First-principles data

Q: What does r2SCAN give for PdAg4Au2 in Cmmm?
A: The ΔHf is -0.01 eV atom⁻¹.

Task: estimate the r2SCAN result for Ti₄InC₃ in P6₃/mmc.
Answer: ρλ product along the least favorable axis 57.6 ×10⁻¹⁶ Ω m²

Task: estimate the r2SCAN result for Y2CuP2O in C2/m.
Answer: absolute value of eQV_zz/h at the oxygen nucleus 0.427 MHz and frequency of the uppermost O NQR line 0.121 MHz

Task: estimate the HSE06 result for AgCuMnF₆ in P4₂nm.
Answer: calculated smallest direct gap 1.49 eV

Q: What does r2SCAN give for PbTi₂O₅ in Pmmn?
A: The average Pb Bader charge is 1.49 e, the average Ti Bader charge is 2.26 e and the average O Bader charge is -1.20 e.

Q: What does r2SCAN+rVV10 give for Zr₃Br₄Cl₂ in P3m1?
A: The energy separation between the two highest valence bands is 0.05 eV.

Task: estimate the r2SCAN result for Rb₄IrO₆ in R3̄c.
Answer: average Rb Bader charge 0.86 e, average Ir Bader charge 2.50 e and average O Bader charge -0.99 e

Q: What does r2SCAN+rVV10 give for SrTeCl6 in R-3?
A: The avg. Bader vol. (Sr) is 19.4 Å^3, the avg. Bader vol. (Te) is 17.0 Å^3 and the avg. Bader vol. (Cl) is 32.0 Å^3.